β-Si₃N₄(0001) surface with 6.0 F atoms and 6.0 NH groups per nm², etch step (*N)2SiF2 + COF2(g) → (*N)SiF3 + *N(COF) (COF2 breaking the Si-N back bond; once the site has reacted with 1 HF; the site also has a dative bond to *NH2), 1.50 nm² cell | r²SCAN+rVV10 (remark: not checked against measurements) | E_ads = E(surface + reactant) − E(surface) − E(reactant): -0.31 eV | product energy minus the sum of the isolated reactant energies: 0.09 eV
3/4-ML Cl-covered GaN(0001) (ML = one Cl per top Ga), etch step *GaCl + HF(g) → *GaCl-F + H (on 1 N) (HF splitting its H-F bond), at a site where one Ga atom starts bonded to N at 1.94, N at 1.95, N at 1.97, Cl at 2.17 Å, 1.05 nm² cell | RPBE//r²SCAN+rVV10 (remark: not checked against measurements; the polar slab has an unscreened field) | E_ads of the reactant prior to reaction (more negative = stronger binding): 0.24 eV | reaction energy with the separated reactants as the zero of energy: 1.18 eV